compound, symmetry, system, theory, remark, result
3-atom Mg cluster on bare β-Si3N4(0001), -, "minimum-energy configuration found, non-reacted with the surface", GGA-PBEsol, "the same calculation in r2SCAN+rVV10 missed its lab check; the surface is metastable, as it has a lower form", per-atom energy with the bulk metal as zero -1.44 eV; binding energy per atom relative to free atoms (positive = bound) 3.15 eV
"Ru(0001)-p(2×2)-O (θ = 1/4, hcp sites)", -, "surface Ru atom (bonded to 9 Ru, and to F of the adsorbate; 1.2 Å below the adsorbate-free surface's top heavy atom; one of 2 alike) beside intact adsorbed SF4, adsorbed at an areal density of 0.99/nm²", r²SCAN ΔSCF on r²SCAN+rVV10 geometries, "its lab check passed, but had no case like this; at best metastable, as a reacted form is lower; a bond of the surface opens", "Ru 3d5/2 BE (vs. EF, one-point calibration to experiment) 279.57 eV; ΔEB(Ru 3d5/2) relative to the substrate line -0.43 eV; initial-state component of the Ru 3d5/2 binding energy shift with respect to the substrate line -0.36 eV; ΔBE_final(Ru 3d5/2) vs. substrate peak -0.07 eV"
amorphous SiO2 with 4.1 OH per nm², -, "etch step (*O)3SiF + CF4(g) → (*O)2SiF2 + *OCF3 (CF4 breaking the Si-O back bond), at the Si that starts bonded to F at 1.58, O at 1.60, O at 1.61 and O at 1.63 Å, whose 1.63 Å bond breaks, 1.45 nm² cell", RPBE//r²SCAN+rVV10, "not checked against measurements; one patch of a glass that a learned potential made; one site of one small amorphous model; the reference surface relaxed to a lower form; the surface is metastable, as it has a lower form", pre-reaction adsorption energy (negative = favorable) 0.25 eV; energy of the product state with respect to the non-interacting reactants -0.89 eV
"HI* → H* + I* on tetragonal MoSi2(112), Si termination, I precoverage 6.5 nm⁻²", -, surface cell area 1.24 nm², rev-vdW-DF2, "this method missed its lab check on clean surfaces' barriers; the surface itself rearranges; the layer rearranges into a lower form than its reference; the layer rearranges into a higher form than its reference, and a lower one may exist; the layer has a lower arrangement that the search missed", reverse Ea relative to isolated adsorbed products 0.81 eV
gallium(III) nitride, -, "Be_Ga–v_Ga complex, total spin moment of 3 μB in the -1 charge state and 2 μB in the -2 charge state, with a metastable structure in the -2 charge state", DD-r²SCAN + one-dimensional multiphonon theory with HSE06 coupling, "the spin is unsure; the carrier changes its orbital on the way; from an extrapolated curve; such values missed their lab check badly, and real capture can be far faster", σn(T = 300 K) for direct multiphonon capture of an electron at a defect of charge -1 1.5e-24 cm²
IrAl, Pm-3m, "Mg diffusion via vacancies, replacing aluminum, with an aluminum-site vacancy as its partner", optB86b-vdW on r²SCAN geometries, not checked against measurements; activation energies built on it missed their lab check, activation energy for migration in three dimensions 2.54 eV; energy of the highest solute–vacancy exchange transition state above the lowest-energy solute–vacancy pair 2.54 eV
4H-silicon carbide, -, "B_C–P_Si complex, 4H polytype, charge +1, spin 1/2, on the quasi-cubic site of C and the quasi-cubic site of Si, about C1 symmetry, nucleus: Si with 3 C at 1.88 to 1.90 Å and 1 B at 1.95 Å, 1.95 Å from the atom with the most spin", r²SCAN on HSE06 geometries, the isotropic part lacks core polarization, isotropic HFCC of ²⁹Si 18.5 MHz; silicon-29 dipolar hyperfine coupling constant (A∥ − A_iso)/2 0.50 MHz
the first intermediate in the aqueous cleavage of the W-O bond of WO2(OH)-OWO2OH (a cluster model of WO3) by HF, -, "3 further explicit waters, etchant at 1 mol/L, a path on which the metal first binds the new group; at this point: with the bond whole and a new group other than water on the metal", ωB97M-V/SMD//B3LYP-D4, -, W–O(leaving group) Wiberg bond index 0.81; q_IAO(central W) 2.09 e; IAO atomic charge on the departing O atom -0.83 e; W-F Wiberg bond order (new bond) 0.58